According to rev-vdW-DF2, a bilayer of MoSiGeN4 (N-Ge-N-Mo-N-Si-N from the bottom) on WSi2N4 in AbBcBbA BaAcAaB stacking (sites lettered from the bottom, anions in capitals, strained to a common lattice) (remark: not checked against measurements) has a valence band edge referenced to the upper vacuum level of -4.638 eV and a CB edge position vs. top vacuum level of -3.953 eV.